DFT results

* monoclinic V₂Ti₂CN (C2/m, monoclinic), (100)-oriented surface, 10.2 Å thick layer: optB88-vdW net spin moment 0.10 Bohr magnetons per atom
* β-cobalt, (001)-oriented surface, 5.2 Å thick layer: rev-vdW-DF2 net spin moment 1.75 Bohr magnetons per atom
* FeCo, (110)-oriented film, with a thickness of about 10 Å: DFT-PBE net spin moment 2.23 Bohr magnetons per atom
* L12 FeNi₃ (Pm3̄m, cubic), (111)-oriented surface, 8.1 Å thick layer: DFT (LDA) net spin moment 1.15 Bohr magnetons per atom
* cubic AgFe₃ (Pm3̄m, cubic): DFT (r2SCAN) net spin moment 2.09 Bohr magnetons per atom
* AlVSe4 (P2/m), sheet, 2 layers: LDA (VWN) net spin moment 0.00 Bohr magnetons per atom
* MnFeNi2 (Pmmm), (110) surface, 4.0 Å film: DFT (LDA) (remark: not the ground state) net spin moment 1.92 Bohr magnetons per atom
* orthorhombic NiCoSrBaO₅ (Pmmm, orthorhombic): TPSS net spin moment 0.48 Bohr magnetons per atom
* orthorhombic MnCdS₂ (Pmn2₁, orthorhombic), (100)-oriented surface, 4.1 Å thick layer: DFT-PBE net spin moment 1.25 Bohr magnetons per atom
* monoclinic Cu₅Co (P2/m, monoclinic), (001)-oriented surface, 12.4 Å thick layer: RPBE net spin moment 0.25 Bohr magnetons per atom
* monoclinic NiCdCl₄ (C2/m, monoclinic), isolated sheet, 2 monolayers: DFT (LDA) net spin moment 0.33 Bohr magnetons per atom
* cubic AlFe₂W (Fm3̄m, cubic): DFT (r2SCAN) (remark: not the ground state) net spin moment 0.24 Bohr magnetons per atom
* monoclinic CrLi₂O₃ (Cc, monoclinic): DFT (r2SCAN) net spin moment 0.33 Bohr magnetons per atom
* MnCo2Pd (P4mm): DFT-PBE net spin moment 1.85 Bohr magnetons per atom
* orthorhombic TiNiO₂Br₂ (Pmm2, orthorhombic), isolated sheet, 2 monolayers: rev-vdW-DF2 net spin moment 0.33 Bohr magnetons per atom
* Heusler SnFeRu₂: WC net spin moment 1.01 Bohr magnetons per atom [experiment: saturation moment per atom = 0.825 μB (Heusler, 77 K, in a field of 7 kOe)]
* CrFeTe2 (Imm2), (010) surface, 11.4 Å film: DFT (LDA) net spin moment 1.59 Bohr magnetons per atom
* L10 FeNi (P4/mmm, tetragonal), (110)-oriented surface, 7.0 Å thick layer: DFT-PBEsol net spin moment 1.65 Bohr magnetons per atom
* PtCu, (11-20) film, about 10 Å thick ({110} on the underlying cubic axes), with Ni for the outermost Cu: DFT-PBE net spin moment 0.17 Bohr magnetons per atom
* trigonal CrAsBr (P3m1, trigonal), isolated sheet, 2 monolayers: rev-vdW-DF2 net spin moment 0.67 Bohr magnetons per atom
* tetragonal FeCrAs (P4/nmm, tetragonal), (001)-oriented surface, 11.7 Å thick layer: DFT-PBE (remark: doubtful) net spin moment 0.37 Bohr magnetons per atom
* rhombohedral chromium(III) chloride (R3̄, rhombohedral), isolated sheet, 2 monolayers: optB88-vdW net spin moment 0.75 Bohr magnetons per atom
* rhombohedral CoPtO₂ (R3̄m, rhombohedral), (112̄0)-oriented surface, 8.4 Å thick layer: DFT-PBEsol net spin moment 0.15 Bohr magnetons per atom
* trigonal CrSeTe (P3m1, trigonal), isolated sheet, 2 monolayers: vdW-DF-cx net spin moment 0.79 Bohr magnetons per atom
* monoclinic TiVZrHfO₈ (Pm, monoclinic): DFT-PBE net spin moment 0.08 Bohr magnetons per atom
* tetragonal CoTiZrSi₂ (I4̄m2, tetragonal), (100)-oriented surface, 7.5 Å thick layer: DFT-PBEsol net spin moment 0.15 Bohr magnetons per atom
* hexagonal GaMn₃ (P6₃/mmc, hexagonal), (0001)-oriented surface, 8.1 Å thick layer: DFT (LDA) net spin moment 0.21 Bohr magnetons per atom
* orthorhombic sodium iron trifluoride (Cmcm, orthorhombic), (110)-oriented surface, 12.1 Å thick layer: r²SCAN+rVV10 net spin moment 0.80 Bohr magnetons per atom
* rhombohedral Fe₃GaO₆ (R3, rhombohedral): SCAN net spin moment 1.36 Bohr magnetons per atom
* C40 vanadium disilicide, (0001)-oriented surface, 8.5 Å thick layer: DFT (r2SCAN) net spin moment 0.29 Bohr magnetons per atom
* tetragonal NbTiO₄ (I4̄m2, tetragonal), (100)-oriented surface, 5.9 Å thick layer: RPBE net spin moment 0.04 Bohr magnetons per atom
* orthorhombic VWO₄ (Cmmm, orthorhombic), (100)-oriented surface, 6.6 Å thick layer: DFT-PBE net spin moment 0.22 Bohr magnetons per atom